Crystal  Space group  Theory  Reflectance (λ = 450 nm) [%]  Reflectance (λ = 550 nm) [%]  Reflectance (λ = 633 nm) [%]  Reflectance (λ = 650 nm) [%]
Mo2Fe  I4/mcm  r2SCAN  59  59  61  62